{"formula": "YBiO2I2", "sg": "P4mm", "xc": "HSE06+D3", "lattice constant a [Å]": 3.938, "lattice constant c [Å]": 9.443, "density [g/cm³]": 6.619, "mean distance to the nearest neighbour [Å]": 2.628, "mean spacing of the layers [Å]": 9.443}
{"formula": "(010)-oriented ordered Cs₀.₅Rb₀.₅Au surface", "sg": "Amm2", "case": "film thickness 12.3 Å", "xc": "N12", "ionization energy [eV]": 2.10}